GaAg2GeTe4 (#82), neutral gallium vacancy (V_Ga), supercell of 32 atoms | HISS | density of states within about 0.4 eV of the Fermi level 0.257 states/eV per atom
Ni3Zn3Ga (R-3m) | PBEsol | density of states within about 0.4 eV of the Fermi level 0.445 states/eV per atom
Au3SnBiSb (Cmcm) | r2SCAN | density of states within about 0.4 eV of the Fermi level 0.411 states/eV per atom | shear modulus (Hill average) 18.66 GPa | Young's modulus (Hill average) 51.96 GPa | Poisson's ratio (Hill average) 0.392 | longitudinal speed of sound in a polycrystal 2.964 km/s | transverse speed of sound in a polycrystal 1.248 km/s
Ti-Nb-Rh compound Ti2NbRh3 (#123) | HSE06 | density of states within about 0.4 eV of the Fermi level 0.698 states/eV per atom
Mg-Cu-Al compound MgCu6Al (#187), neutral magnesium antisite on the copper site (Mg_Cu) (site 2 of 2), supercell of 24 atoms | OFR2 | density of states within about 0.4 eV of the Fermi level 0.307 states/eV per atom
Mg3NbIr4 (P4/mmm), Pb substituting for Mg (site 3 of 3), 1 in 12 | r2SCAN | density of states within about 0.4 eV of the Fermi level 0.179 states/eV per atom
Ir-Cu-Al compound IrCuAl2 (#67), neutral aluminum vacancy (V_Al) (14-fold site), supercell of 32 atoms | r²SCAN+rVV10 | density of states within about 0.4 eV of the Fermi level 0.212 states/eV per atom
Sr3Cu2Ge3 (Cmcm) | r2SCAN | density of states within about 0.4 eV of the Fermi level 0.487 states/eV per atom